## monoclinic HfO2 with a fluorinated (001) face carrying bridging fluorine at an areal density of 7.6 nm⁻², surface Hf atom (bonded to 4 O and 2 F, and to P of the adsorbate; 1.0 Å below the adsorbate-free surface's top heavy atom) beside intact adsorbed PH3, at a coverage of 0.95/nm²
HSE06 ΔSCF on r²SCAN+rVV10 geometries results
remark: its lab check passed, but had no case like this; one of several forms of this termination; the surface is metastable, as it has a lower form; its calibration, in a metal, may not carry over; less sure for a transition metal in a compound
core-level Hf 4f7/2 binding energy (from the vacuum level of the adsorbate-free surface, calibrated to one measured line): 22.59 eV